Simulation summary

Q: What does r2SCAN meta-GGA give for orthorhombic TaBiO₄?
A: The depth of the self-trapped electron's level is 1.53 eV and the electron self-trapping energy is 0.37 eV.

Q: What does r2SCAN meta-GGA give for scheelite-type ZrSiO₄?
A: The depth of the self-trapped electron's level is 1.58 eV, the electron self-trapping energy is 0.70 eV and the depth of the level of an electron self-trapped on Zr is 1.58 eV.

Task: estimate the r2SCAN meta-GGA result for bismutocolumbite (NbBiO₄).
Answer: depth of the self-trapped electron's level 0.90 eV and electron self-trapping energy 0.25 eV

Q: What does r2SCAN meta-GGA give for monoclinic Ti₂BaO₅ in C2?
A: The depth of the self-trapped electron's level is 0.89 eV, the electron self-trapping energy is 0.25 eV and the self-trapping energy of an electron on a metal or metalloid is 0.25 eV.

Task: estimate the r2SCAN meta-GGA result for RbLaW2O8 in C2/m.
Answer: depth of the self-trapped electron's level 1.76 eV and electron self-trapping energy 0.73 eV

Q: What does r2SCAN meta-GGA give for hexagonal Mo₃Zn₂O₈ in P6₃mc?
A: The depth of the self-trapped electron's level is 0.83 eV and the electron self-trapping energy is 0.37 eV.

Q: What does r2SCAN meta-GGA give for Ba3SrTi4O12 in I4mm?
A: The depth of the self-trapped electron's level is 0.53 eV, the electron self-trapping energy is 0.01 eV and the self-trapping energy of an electron on a metal or metalloid is 0.01 eV.

Q: What does r2SCAN meta-GGA give for monoclinic K₂Te₂O₅ in P2₁/c?
A: The depth of the self-trapped electron's level is 3.19 eV, the electron self-trapping energy is 1.18 eV and the depth of the level of an electron self-trapped on Te is 3.19 eV.

Task: estimate the r2SCAN meta-GGA result for tetragonal Zr₃SiO₈ in I-42m.
Answer: depth of the self-trapped electron's level 1.38 eV, electron self-trapping energy 0.57 eV and depth of the level of an electron self-trapped on Zr 1.38 eV

Task: estimate the r2SCAN meta-GGA result for rhombohedral TiCaO₃ in R-3.
Answer: depth of the self-trapped electron's level 1.64 eV, electron self-trapping energy 0.70 eV and depth of the level of an electron self-trapped on Ti 1.64 eV

Task: estimate the r2SCAN meta-GGA result for monoclinic Sn₉TiO₂₀ in C2/m.
Answer: depth of the self-trapped electron's level 0.79 eV and electron self-trapping energy 0.07 eV

Q: What does r2SCAN meta-GGA give for rhombohedral VBa₃NaO₆ in R-3c?
A: The depth of the self-trapped electron's level is 1.32 eV and the electron self-trapping energy is 0.53 eV.